{"formula": "Ni3Zn2Al", "sg": "P-3m1", "xc": "DFT (r2SCAN)", "nickel 3d occupation number per atom": 9.0, "DOS-weighted average of E − EF over occupied Ni 3d states [eV]": -2.03, "zinc 3d occupation number per atom": 10, "DOS-weighted average of E − EF over occupied Zn 3d states [eV]": -7.54, "aluminum 3p occupation number per atom": 2.9, "DOS-weighted average of E − EF over occupied Al 3p states [eV]": -4.28}